Computed values

r2SCAN meta-GGA predicts that Mg2CoAuN (P4/mmm) has a logarithmic derivative of the magnetic moment with respect to volume of 0.41 and an inverse volume compressibility of 114 GPa.
r²SCAN + SOC gives AgMnZrS4 (Imma) a MCA constant of 0.36 MJ/m³ and an E_MAE of 0.33 meV per magnetic atom.
r2SCAN meta-GGA gives Ta3Ga2 (P4/mbm) an interband ε2 at 0.5 eV of 46, an interband ε2 at 0.75 eV of 39, an interband ε2 at 1 eV of 28, an interband ε2 at 1.25 eV of 26, an interband ε2 at 1.5 eV of 25 and an interband ε2 at 2 eV of 18.
r2SCAN meta-GGA gives TiCuZnSn (Pmmm) a mean imaginary part of the interband dielectric function from 800 to 2500 nm of 19.
r2SCAN meta-GGA gives Ni5GaBi (P4/mmm) an interband ε2 at 3 eV of 10 and an interband ε2 at 5 eV of 8.6.
r2SCAN meta-GGA gives Y2ZrPd9 (P4/mmm) a number of electrons in occupied 4d states per Y atom of 2.0, an EF-referenced center of mass of the occupied Y 4d partial DOS of -2.82 eV, a number of electrons in occupied 4d states per Zr atom of 2.7, an EF-referenced center of mass of the occupied Zr 4d partial DOS of -3.12 eV, a number of electrons in occupied 4d states per Pd atom of 9.3 and an EF-referenced center of mass of the occupied Pd 4d partial DOS of -2.81 eV.
r2SCAN meta-GGA predicts that FeNi2Cu (I4/mmm) has a net magnetization of 1.11 T and a spin polarization of the density of states at the Fermi level of -43 %.
r²SCAN+U predicts that Ba4NpTa3O12 (Im-3m) has a volume per atom of 15 Å³ per atom.